Crystal, Symmetry, System, Functional, Remark, Result
orthorhombic La2Ni3RhGe4, "C222, orthorhombic", "As_{Ge} (site 1 of 3), on 1 of 12 sublattice sites", optB88-vdW, -, DOS within ~0.4 eV of E_F 0.655 states/eV per atom
monoclinic ZrNbSn2Te4Se4, "Pm, monoclinic", -, BEEF-vdW, doubtful: it includes the strain energy of another functional's geometry, E_form -0.48 eV/atom
tetragonal HfTi2Si2, "P4/mbm, tetragonal", "(100) face, 10.3 Å thick film", HSE12s, -, work function 3.93 eV
orthorhombic Sr2CdSb2, "Cmc21, orthorhombic", -, DFT-PBEsol, -, V/N 32.6 Å³ per atom
monoclinic Ag2ZnCoTeO6, "C2, monoclinic", -, PBEsol+DMFT, -, long-time d-shell moment in the paramagnet (maximum over sites) 2.873 μB; max. instantaneous d moment 2.897 μB
NiAs-type cobalt monoantimonide, "P63/mmc, hexagonal", "Ga_{Sb}, on 1 of 16 sublattice sites", r2SCAN+SOC, doubtful: it includes the strain energy of another functional's geometry, energy of substitution 0.31 eV
CaPd12Sn3, P4/mmm, -, r2SCAN+SOC, -, E_form -0.50 eV/atom
monoclinic AgP3O8, "C2/m, monoclinic", "(110) face, 4.1 Å thick film", DFT-r2SCAN, -, specific surface energy 0.35 J/m2
tetragonal Nb4ZnSi, "P4/mcc, tetragonal", "Al_{Si}, on 1 of 4 sublattice sites", DFT-PBEsol, -, DOS within ~0.4 eV of E_F 0.721 states/eV per atom
orthorhombic Cs2AuBi, "Cmcm, orthorhombic", "neutral V_{Cs}, calculated in a cell of 32 atoms", DFT-r2SCAN, -, total magnetic moment per cell 1 μB; max. atomic spin moment m_s 0.075 μB
tetragonal In2GaP2Sb, "I-4m2, tetragonal", "(100) face, 10.5 Å thick film", r2SCAN+rVV10, -, specific surface energy 0.68 J/m2
Mg2GeSiO6, Cc, -, revTPSS, -, electron effective mass m* 0.40 m_e
Zn2ZrGe2, Cmcm, "(100) surface, 7.6 Å film", SG4, -, DOS within ~0.2 eV of E_F 0.455 states/eV per atom
PbSnSeTe, Pmm2, -, DFT-r2SCAN, -, V/N 31.4 Å³ per atom
trigonal Hf3Zr2S6Se4, "P3m1, trigonal", "neutral V_{Hf} (next to 6 S), 45-atom cell, μ_i = μ_i(pure element)", r2SCAN+rVV10, doubtful: it includes the strain energy of another functional's geometry, formation energy E_f 7.86 eV
orthorhombic PbTi2SnO6, "Amm2, orthorhombic", "Mn_{Ti}, on 1 of 8 sublattice sites", DFT-PBEsol, doubtful: it relaxed to a cell whose proportions differ from the given one's by over 8%, total magnetic moment per cell 3 μB; max. atomic spin moment m_s 2.271 μB